Within r²SCAN, the (110) surface of MgZrRuRh in F-43m (6.7 Å film) is found to have a calculated VBM–CBM gap of 0.00 eV.